DFT results

Task: estimate the HSE06 result for Sb substituting for Te in a sheet of Mo2SSe2Te (25% Sb) (remark: doubtful).
Answer: VBM depth below vacuum 5.6 eV

Task: estimate the WC result for a neutral C interstitial in CaY3Ag4 in P4/mmm (32-atom cell).
Answer: density of states within about 0.4 eV of the Fermi energy 0.690 states/eV per atom